{"compound": "monoclinic HfO2", "space_group": "P21/c", "system": "interstitial H, net spin 0 μB at charge +1 and 1 μB at charge 0, in a metastable form at charge 0", "method": "r²SCAN", "remark": "one charge is never the lowest (negative U); one charge would lose its carrier to a band; the host also self-traps holes; such energies were too low in their lab check", "vertical emission energy if radiative (hole capture at charge 0) [eV]": 3.82}
{"compound": "α-Ge", "system": "substitutional iron, spin-polarized, total moment 2 μB at charge state 0 and 3 μB at charge state -1, not the lowest-energy structure but a metastable one at charge state -1", "method": "DD-r2SCAN", "remark": "the spin is unsure; may be a broken-symmetry spin state; a lower electronic state was found; depends on the cell's size; such values missed their lab check", "vertical emission energy if radiative (electron capture at charge 0) [eV]": 0.47, "vertical photoionization energy (electron release from charge -1) [eV]": 0.55, "vertical emission energy if radiative (hole capture at charge -1) [eV]": 0.15, "vertical photoionization energy (hole release from charge 0) [eV]": 0.23}
{"compound": "β-Si3N4", "system": "platinum interstitial defect, total magnetization (μB): 0 for q = 0, 1 for q = -1", "method": "HSE", "remark": "one charge is never the lowest (negative U); such energies were too low in their lab check", "vertical emission energy if radiative (electron capture at charge 0) [eV]": 0.45, "vertical photoionization energy (electron release from charge -1) [eV]": 2.60, "vertical emission energy if radiative (hole capture at charge -1) [eV]": 3.17, "vertical photoionization energy (hole release from charge 0) [eV]": 5.32}
{"compound": "diamond cubic Si", "space_group": "Fd-3m", "system": "substitutional zinc, total magnetization (μB): 2 for q = 0, 1 for q = -1", "method": "r²SCAN", "remark": "the spin is unsure; such energies were too low in their lab check", "vertical emission energy if radiative (electron capture at charge 0) [eV]": 0.53, "vertical photoionization energy (electron release from charge -1) [eV]": 0.61, "vertical emission energy if radiative (hole capture at charge -1) [eV]": 0.16, "vertical photoionization energy (hole release from charge 0) [eV]": 0.24}